DFT results

We ran r2SCAN meta-GGA on Li2Ac3Tl4 [C2/m] and found that its net spin moment (with spin-orbit coupling) is 0.69 μB per formula unit.